First-principles data

compound	space group	case	functional	remark	result
ferroelectric orthorhombic HfO₂	-	Mg_{Hf}, μ_tot(q = 0) = 0 μB, μ_tot(q = -1) = 1 μB	HISS	one charge is never the lowest (negative U); this method missed its lab check	(0/−) level relative to the valence band maximum 2.20 eV; (0/−) level's depth below the conduction band minimum 4.77 eV
InAlP2	P-4m2	Ta on In's site	DD-RSH-CAM	spin-orbit coupling matters here, and is left out; less sure for a partly filled d or f shell	(2+/+) level relative to the valence band maximum 0.48 eV; (2+/+) level's depth below the conduction band minimum 1.90 eV; (+/0) level relative to the valence band maximum 1.21 eV; (+/0) level's depth below the conduction band minimum 1.16 eV
Ga3AlP4	P-43m	interstitial N, an ordered alloy	r²SCAN with HSE06 band edges	a lower state may be missing	(+/0) level relative to the valence band maximum 0.31 eV; (+/0) level's depth below the conduction band minimum 1.97 eV; (0/−) level relative to the valence band maximum 1.27 eV; (0/−) level's depth below the conduction band minimum 1.01 eV
beta-Si3N4	P63/m	O on N's site next to interstitial O, on the N site with 3 Si neighbours at a mean 1.73 Å, net spin 1 μB at charge 0 and 0 μB at charge -1	HISS	this method missed its lab check	(0/−) level relative to the valence band maximum 1.77 eV; (0/−) level's depth below the conduction band minimum 4.86 eV